Computed values

An In atom (bonded to 5 O; 3.03 Å from the defect) at interstitial H (charge -1; as a hydroxyl; nearest metals Zn at 2.5 Å, Zn at 2.7 Å, In at 2.8 Å, In at 2.8 Å and In at 3.0 Å) in amorphous In-Zn-O with In:Zn = 1:1 was studied in DFT-r2SCAN (remark: such values missed their lab check, which had only other elements; a learned potential made the glass; it may ionize in a larger cell; metals trap two of the electrons, and in HSE06 such forms are almost never as stable as charge +1; the sign means little, as η is near 1), where its C_Q (e²qQ/h) of ¹¹⁵In equals -164 MHz and its electric-field-gradient (EFG) asymmetry η equals 0.99.
Within HSE06 on r2SCAN geometries, an In atom (bonded to 6 O at 2.03 to 2.59 Å) in amorphous In-Zn-O with In:Zn = 2:1 (pristine structure from quench run 4) (remark: such values missed their lab check, which had only other elements; a learned potential made the glass) is found to have a C_Q (e²qQ/h) of ¹¹⁵In of -369 MHz.